BaAg in Pnma, (201) surface plane by r²SCAN → surface energy 0.51 J/m2